Calculated properties

Rb2ZnGeTe4 (I-42m) by PBEsol (remark: without LO-TO splitting) → highest Γ-point phonon frequency 228 cm⁻¹
Ge2BO3Br (P321) by PET-OMAD-S (machine-learned potential) → lowest zone-center optical phonon frequency (negative if imaginary) 71.90 cm⁻¹, mean κ_lat (T = 300 K) 0.901 W/mK, lattice contribution to the thermal conductivity normal to the c axis at room temperature 0.968 W/mK, c-axis κ_lat at room temperature 0.767 W/mK, average lattice thermal conductivity of the isotopically pure crystal at room temperature 0.915 W/mK
SrMg3SnN4 (Cm), +1.5% biaxial strain in the (001) plane by PBEsol → volume 14.3 Å^3/atom
ZnCd5Se3Te3 (P3m1) by r2SCAN+D4 → electron effective mass m* 0.10 m₀
PbRu2O6 (P-31m) by HSEsol → volume 12.9 Å^3/atom
FeTi4 (I4/m) by r2SCAN → volume 15.3 Å^3/atom
LiN3 (R-3m) by HSEsol → computed smallest valence-to-conduction band gap at the same k-point 5.542 eV
HfSr6O8 (Fm-3m) by PBEsol (remark: without LO-TO splitting) → highest Γ-point phonon frequency 575 cm⁻¹